Calculated properties

Q: What does B3LYP give for antifluorite dimagnesium carbide?
A: The theoretical direct band gap is 2.877 eV.

Task: estimate the HISS result for Sc$_2$InAl$_2$N$_5$ (C2/m, monoclinic) (+1% (001) biaxial strain).
Answer: theoretical direct band gap 3.815 eV

Task: estimate the AM05 result for SnGeSTe (R3m, rhombohedral) (+2.4% (0001) biaxial strain).
Answer: theoretical direct band gap 0.169 eV

Task: estimate the DFT-HSE06 result for RbC$_2$N$_2$Br (C2/m, monoclinic) (-0.75% (001) biaxial strain).
Answer: theoretical direct band gap 6.740 eV

Task: estimate the HISS result for CaMgIn2I6 (Pm).
Answer: theoretical direct band gap 3.654 eV

Q: What does SCAN give for MgCd$_4$Te$_5$ (I$\bar{4}$m2, tetragonal) (-1% (001) biaxial strain)?
A: The theoretical direct band gap is 1.244 eV.

Task: estimate the DFT-HSE06 result for LiYAuAl (F$\bar{4}$3m, cubic).
Answer: theoretical direct band gap 1.409 eV

Task: estimate the DFT-PBEsol result for GaSbO$_3$ (R3m, rhombohedral).
Answer: theoretical direct band gap 3.325 eV

Task: estimate the DFT-PBEsol result for ZnAlBO$_4$ (I$\bar{4}$, tetragonal) (+1.6% (001) biaxial strain).
Answer: theoretical direct band gap 4.199 eV

Task: estimate the DFT-HSE06 result for BeZn3Se4 (P-4m2).
Answer: theoretical direct band gap 2.889 eV

Task: estimate the DFT-HSE06 result for Cu2CdSiSe3Te (Cm).
Answer: theoretical direct band gap 1.395 eV

Q: What does r2SCAN0 give for CsAuO$_2$ (C2/m, monoclinic)?
A: The theoretical direct band gap is 3.889 eV.